Simulation summary

Sn5Ge2Si3 (Imm2), -1.6% biaxial strain in the (100) plane by SCAN → density of states N(E) averaged over approximately EF ± 0.2 eV 0.099 states/eV per atom
Ga3InTe3S (P3m1), -1% biaxial strain in the (0001) plane by SCAN+rVV10 → theoretical direct gap Eg,dir 0.984 eV
B3Al2N3P2 (R3m) by PBEsol → density of states N(E) averaged over approximately EF ± 0.2 eV 0.115 states/eV per atom
Pb2Ge2S3Se (R-3m) by PET-OMAD-S (machine-learned potential) → volume per atom 22.8 Å3/atom
NaGaGe (P63/mmc) by EV93 (remark: doubtful) → directional harmonic mean hole mass ⟨1/mh*⟩⁻¹ 0.102 m_0
PbKSb (P6_3mc) by LDA → volume per atom 34.9 Å3/atom
Mo2AgLaO8 (I-4), at 5 GPa by r²SCAN+SOC → theoretical direct gap Eg,dir 2.511 eV
Ga2Tl2S3Te (P3m1), at 1 GPa by rVV10 → lowest optical phonon frequency at Γ (imaginary shown as negative) 18.66 1/cm
W2SrSi2C (P4/mmm) by HSE06 → volume per atom 16.4 Å3/atom
Cu3MgB (P6_3/mmc) by LAK → density of states N(E) averaged over approximately EF ± 0.2 eV 0.177 states/eV per atom
In7AlP8 (R3m) by r2SCAN → electron effective mass m* 0.09 m_0
PbSb2Te4 (R-3m) by r²SCAN+rVV10 → volume per atom 33.2 Å3/atom
TaLaCa2O6 (R-3) by CAM-B3LYP → theoretical direct gap Eg,dir 8.670 eV
Mn4ZrMg (F-43m) by r2SCAN → mass density 6.925 g/cm³, average distance from each atom to its closest neighbor 2.558 Å, a-axis length 6.851 Å, mean distance between the manganese site and the 6 closest atoms 2.422 Å
Ni2PdPtSi2 (P4mm) by MACE-MPA-0 (machine-learned potential) → incompressibility 183 GPa
ScBaTe3 (C2/m) by LDA (remark: doubtful: it includes the strain energy of another functional's geometry) → formation enthalpy -1.24 eV/atom
Sr2AuSb (P4/mmm) by PET-OMAD-S (machine-learned potential) → arithmetic mean of the Voigt and Reuss shear moduli 24.19 GPa, polycrystalline Young's modulus (Hill) 60.75 GPa, relative energy vs. the Fm-3m polymorph 69.54 meV atom⁻¹, Voigt-Reuss-Hill Poisson ratio ν_VRH 0.256, polycrystalline longitudinal sound velocity 3.233 km/s, polycrystalline shear wave velocity 1.852 km/s
Co2MoTa (Pmmm) by PBEsol → lowest optical phonon frequency at Γ (imaginary shown as negative) 81.35 1/cm, EPC constant λ 0.708, electronic mean free path at T = 300 K 4.676 nm
BaAu (P63/mmc), on the lattice of BaIr by HISS → density of states N(E) averaged over approximately EF ± 0.2 eV 0.611 states/eV per atom, mean magnitude of the group velocity on the Fermi surface 4.658 10⁵ m/s
MgAu2Hf (P4/mmm) by LDA → density of states N(E) averaged over approximately EF ± 0.2 eV 0.717 states/eV per atom, mean magnitude of the group velocity on the Fermi surface 5.059 10⁵ m/s
Ac2Cs2SeS3 (Pm) by PBEsol → polycrystalline shear wave velocity 1.883 km/s, Debye temperature ΘD from the average sound velocity 191.4 K
BiIn2AgS2 (I-4m2) by PBEsol → C33 55.18 GPa, C44 12.20 GPa, Voigt-Reuss-Hill Poisson ratio ν_VRH 0.395, polycrystalline longitudinal sound velocity 3.302 km/s, polycrystalline shear wave velocity 1.376 km/s, Debye temperature ΘD from the average sound velocity 152.4 K
Sn2Pb3S3Se2 (R3m) by r2SCAN (remark: without LO-TO splitting) → highest Γ-point phonon frequency 229 1/cm
Nb2Ti2C3N (Cmmm) by PET-MAD-S 1.6 (machine-learned potential) → lowest optical phonon frequency at Γ (imaginary shown as negative) 147.2 1/cm